We ran transition-state theory on rev-vdW-DF2//r2SCAN+rVV10 on the etch step (*Ge)(*GeH)(*Si)SiH + HF(g) → (*GeH)(*Si)SiHF + *GeH (HF breaking the Si-Ge back bond) on dimerized Si0.5Ge0.5(100)-(2×1) with all dimer atoms singly capped by hydrogen (central Si, starting bonds to H/Si/Ge/Ge = 1.49/2.36/2.40/2.45 Å, dissociation of the 2.40 Å bond, 1.22 nm² per cell) (remark: r2SCAN+rVV10 missed its lab check on barriers; one random arrangement of the alloy) and found that its log10 reaction rate (s⁻¹ per free site, from gas, 1 Torr, 25 °C) is -16.3, its log10 reaction rate (s⁻¹ per free site, from gas, 1 Torr, 250 °C) is -7.9, its log10 reaction rate (s⁻¹ per free site, from gas, 1 Torr, 600 °C) is -3.4, its log10 of the rate constant in s⁻¹ for reaction from the adsorbed state at 25 °C is -10.3 and its log10 of the rate constant in s⁻¹ for reaction from the adsorbed state at 250 °C is -0.7.
When the etch step (*O)2SiF2 + COF2(g) → (*O)SiF3 + *OCOF (COF2 breaking the Si-O back bond; once the site has reacted with 1 HF) on SiO2(101) (α-cristobalite, 4.9 F/nm²) (1.63 nm² surface cell) is calculated with transition-state theory on r2SCAN+rVV10 (remark: this method missed its lab check on barriers), the log10 reaction rate (s⁻¹ per free site, from gas, 1 Torr, 25 °C) is -25.5, the log10 reaction rate (s⁻¹ per free site, from gas, 1 Torr, 250 °C) is -14.5, the log10 reaction rate (s⁻¹ per free site, from gas, 1 Torr, 600 °C) is -8.5, the log10 of the rate constant in s⁻¹ for reaction from the adsorbed state at 25 °C is -19.3, the log10 of the rate constant in s⁻¹ for reaction from the adsorbed state at 250 °C is -6.6 and the log10 of the rate constant in s⁻¹ for reaction from the adsorbed state at 600 °C is 0.1.
When the reaction PH3(g) + H* → PH2* + H2(g) (exchange with a surface group; the two bonds swap partners) at a surface Si atom on hydrogen-terminated Si(001)-2×1 surface (2.36 nm² surface cell) is calculated with transition-state theory on ωB97M-V//r2SCAN+rVV10 (remark: not checked against measurements), the base-10 logarithm of the per-site rate (s⁻¹, per free site) of barrier crossing from the gas at 1 Torr and 400 °C is -14.4, the base-10 logarithm of the per-site rate (s⁻¹, per free site) of barrier crossing from the gas at 1 Torr and 600 °C is -10.4, the base-10 logarithm of the per-site rate (s⁻¹, per free site) of barrier crossing from the gas at 1 Torr and 800 °C is -7.8, the base-10 logarithm of the per-site rate (s⁻¹, per free site) of barrier crossing from the gas at 1 Torr and 1000 °C is -6.0, the log10 of the rate constant in s⁻¹ from the adsorbed state at 400 °C is -6.8 and the log10 of the rate constant in s⁻¹ from the adsorbed state at 600 °C is -2.5.
We ran transition-state theory on RPBE//r2SCAN+rVV10 on the etch step (*Ge)2(*GeCl)GeCl + HF(g) → (*Ge)2(*GeCl)GeF + HCl(g) (HF replacing Cl) on Ge(100)-2×1 with the dangling bond of every dimer atom saturated by one Cl (1.28 nm² surface cell) (remark: r2SCAN+rVV10 missed its lab check on barriers) and found that its log10 reaction rate (s⁻¹ per free site, from gas, 1 Torr, 25 °C) is -18.2, its log10 reaction rate (s⁻¹ per free site, from gas, 1 Torr, 250 °C) is -9.2 and its log10 reaction rate (s⁻¹ per free site, from gas, 1 Torr, 600 °C) is -4.3.
When the reaction Al(CH3)3(g) + H* → Al(CH3)2* + CH4(g) (exchange with a surface group; the two bonds swap partners) at a surface Si atom on H-covered 4H-SiC(0001) (0.98 nm² surface cell) is calculated with transition-state theory on r2SCAN+rVV10 (remark: not checked against measurements), the base-10 logarithm of the per-site rate (s⁻¹, per free site) of barrier crossing from the gas at 1 Torr and 1100 °C is -4.8, the base-10 logarithm of the per-site rate (s⁻¹, per free site) of barrier crossing from the gas at 1 Torr and 1350 °C is -4.0 and the base-10 logarithm of the per-site rate (s⁻¹, per free site) of barrier crossing from the gas at 1 Torr and 1600 °C is -3.4.
When the etch step (*N)3SiF + HF(g) → (*N)2SiF2 + *NH (HF breaking the Si-N back bond) on amorphous Si3N4 with 4.3 NH2 and 4.3 NH per nm² (at the Si that starts bonded to F at 1.60, N at 1.73, N at 1.76 and N at 1.78 Å, whose 1.78 Å bond breaks, 1.16 nm² cell) is calculated with transition-state theory on rev-vdW-DF2//r2SCAN+rVV10 (remark: r2SCAN+rVV10 missed its lab check on barriers; its edge-sharing tetrahedra may be unusually reactive; one patch of a glass that a learned potential made; one site of one small amorphous model; the surface is metastable, as it has a lower form), the log10 reaction rate (s⁻¹ per free site, from gas, 1 Torr, 250 °C) is -1.4, the log10 reaction rate (s⁻¹ per free site, from gas, 1 Torr, 600 °C) is 0.2, the log10 of the rate constant in s⁻¹ for reaction from the adsorbed state at 25 °C is -6.3, the log10 of the rate constant in s⁻¹ for reaction from the adsorbed state at 250 °C is 1.7 and the log10 of the rate constant in s⁻¹ for reaction from the adsorbed state at 600 °C is 5.9.
We ran transition-state theory on RPBE//r2SCAN+rVV10 on the etch step CH3Cl(g) → CH3 (on 1 O) + Cl (on 2 In) (CH3Cl breaking its C-Cl bond) on adsorbate-free bixbyite In2O3(111) (1.78 nm² surface cell) (remark: not checked against measurements) and found that its log10 reaction rate (s⁻¹ per free site, from gas, 1 Torr, 250 °C) is -13.6 and its log10 reaction rate (s⁻¹ per free site, from gas, 1 Torr, 600 °C) is -7.1.
We ran transition-state theory on r2SCAN+rVV10 on the reaction N-AlCl2* + H → N-AlCl* + HCl (ligand's removal by a hydrogen atom; following N-H* + AlCl3 → N-AlCl2* + HCl; the grafted Al is bonded to one N and two NH2 of the surface) on AlN(10-10) with NH2 on every surface Al and H on every surface N, one per atom (0.93 nm² surface cell) (remark: not checked against measurements; the products lie above the transition state) and found that its base-10 logarithm of the per-site rate (s⁻¹, per free site) of barrier crossing from the gas at 1 Torr and 100 °C is -5.5, its base-10 logarithm of the per-site rate (s⁻¹, per free site) of barrier crossing from the gas at 1 Torr and 200 °C is -3.2, its base-10 logarithm of the per-site rate (s⁻¹, per free site) of barrier crossing from the gas at 1 Torr and 300 °C is -1.7, its base-10 logarithm of the per-site rate (s⁻¹, per free site) of barrier crossing from the gas at 1 Torr and 400 °C is -0.7 and its log10 of the rate constant in s⁻¹ from the adsorbed state at 100 °C is 0.1.